Simulation summary

With DFT (r2SCAN), we obtain for the (100) surface of LiMnAs (lithium manganese arsenide) (P4/nmm) (film thickness 7.6 Å) (remark: not the ground state) a density of states within about 0.2 eV of the Fermi level of 0.606 states/eV per atom, a spin polarisation near the Fermi level of 18.27 % and a largest spin moment on one atom of 3.563 μB.